Computed values

formula & symmetry & case & method & remark & result \\
\hline
(10$\bar{1}$0) face of beta-Si$_{3}$N$_{4}$ carrying 4.5 NH$_{2}$ and 4.5 NH groups per square nanometer & - & etch step (*N)3Si(OH) + H2O(g) + H2O(g) → (*N)2Si(OH)2 + *NH + H2O(g) (H2O breaking the Si-N back bond, with a second H2O as the proton's relay), 1.32 nm² supercell & r2SCAN+rVV10 & charges from the smooth valence density & transition-state Bader charge q of the reacting nitrogen atom -2.20 e; transition-state Bader charge q of the reacting silicon atom 3.12 e \\
pristine MgO(100) surface & - & ligand transfer O* + BBr3 → O-BBr2* + Br*, which hands Br to a top Mg atom (originally bonded to 5 O), surface unit cell of 1.41 nm² & RPBE//r2SCAN+rVV10 & not checked against measurements; the ligand ends on another atom & E(product) − E(separated reactants) -0.63 eV \\
Nb4N3 & I4/mmm & Ag migration by the vacancy mechanism, on Nb's site, paired with a vacancy of Nb, rich limits set by the pure elements or spontaneous vacancies, ignoring other compounds & RPBE on r2SCAN geometries & the same calculation in r2SCAN missed its lab check; diffusion in real samples may be far faster & E$_{a}$ for diffusion, equilibrium c$_{v}$, Nb-rich 4.42 eV; E$_{a}$ for diffusion, equilibrium c$_{v}$, N-rich 3.04 eV \\
hydroxylated rutile SnO2(110), with 4.7 terminal OH and 4.7 bridging OH per nm² & - & surface O atom (bonded to 2 Sn, and to Ga of the adsorbate; 0.7 Å below the adsorbate-free surface's top heavy atom) beside the adsorbed product of the step O-GaMe2* + H2O → O-GaMe(OH)* + CH4 (earlier: GaMe3 binds at O-H and loses Me as CH4), coverage 0.78 per nm² & PBEsol ΔSCF on r2SCAN+rVV10 geometries & its lab check passed, but had no case like this; the product may have lower forms & O 1s core-level binding energy (CLBE, from the surface's pre-adsorption vacuum level, aligned to one measured peak) 536.18 eV; O 1s BE shift from the substrate signal 0.24 eV \\